Calculated properties

With PBE, we obtain for rhombohedral BiRuAl2O6 in R3, rhombohedral (under 5 GPa) an average DOS within approximately ±0.2 eV of the Fermi level of 0.422 states/eV per atom, a spin polarization near the Fermi level of -93.59 % and a max. atomic spin moment m_s of 0.728 μB.

Calculations on tetragonal KNbO2S in P4mm, tetragonal (+4.5% isotropic strain within the (001) plane) with PBEsol yield a calculated band gap E_g of 1.56 eV.

With LDA, we obtain for monoclinic ZnGeSi2O7 in C2, monoclinic an electron effective mass of 0.39 m₀.

Calculations on LiHNb2O6 in R3 with PBEsol yield an electron effective mass of 1.67 m₀.

Calculations on a 2D sheet of HfTi2Se6 (uniaxial ΔL/L_0 = +1.2% along the in-plane direction orthogonal to a shortest lattice vector) with PBE yield a ΔE vs. the undeformed cell of 0.579 meV atom⁻¹ and a uniaxial stress (tension positive) of 0.538 N/m.

Calculations on orthorhombic Ta2O5 in Pbam, orthorhombic with PBE yield a mass per unit volume of 5.880 g/cc, a mean nearest-neighbour (NN) spacing of 1.874 Å, a unit-cell parameter a of 5.754 Å, a b-axis length of 12.03 Å, a unit cell dimension c of 3.606 Å and a shortest Ta nearest-neighbor distance of 1.829 Å. In experiments on Ta2O5 (phase not stated), the density is 8.2 g/cm³ (given as specific gravity).

With MACE-MPA-0+D3(BJ) (machine-learned potential), we obtain for orthorhombic KLaTi2O6 in Amm2, orthorhombic (-2% uniaxial deformation along [001]) (remark: doubtful) a volume of 11.9 Å^3/atom.

With r²SCAN+rVV10, we obtain for orthorhombic Cd3SeTe2 in Imm2, orthorhombic a directional harmonic mean hole mass ⟨1/m_h*⟩⁻¹ of 0.211 m₀.

Calculations on BP in Fmm2 with rSCAN yield an average DOS within approximately ±0.2 eV of the Fermi level of 0.020 states/eV per atom.

Calculations on cubic Na3InF6 in Fm-3m, cubic with r2SCAN yield a volume of 14.8 Å^3/atom.

With MACE-MPA-0+D3(BJ) (machine-learned potential), we obtain for chalcopyrite CuGaSe2 (+1.5% isotropic strain within the (001) plane) a ΔE vs. the undeformed cell of 1.942 meV atom⁻¹ and an average in-plane normal stress (+ tensile, − compressive) of 0.946 GPa.

Calculations on trigonal MgGeN2 in P3m1, trigonal with PBE+D3(BJ) yield a formation enthalpy of -0.56 eV atom⁻¹.

Calculations on trigonal Ge3S5Se in P3m1, trigonal (at the lattice parameters of Sn3S5Se) with HSE06 (remark: doubtful: the step to a band edge, which was taken from another method's bands, may not hold here) yield a calculated band gap E_g of 0.91 eV.

With GFN1-xTB (tight binding), we obtain for AlB3N4 in Imm2 (at 1 GPa) a volume of 10.7 Å^3/atom.

With MACE-MPA-0 (machine-learned potential), we obtain for Sr2ZrNbO6 in P4/m (remark: without LO-TO splitting) a highest-frequency Γ mode without LO–TO splitting of 621 cm-1.

Calculations on hexagonal Hf2Nb3N5 in P-6m2, hexagonal with PET-OMat-S (machine-learned potential) yield an elastic modulus C44 of 154.8 GPa, a Hill-averaged Poisson ratio of 0.237, a longitudinal wave speed c_L in a polycrystal of 7.144 km s⁻¹, a shear sound speed (polycrystalline) of 4.193 km s⁻¹ and a Debye temperature from elastic constants of 614.5 K.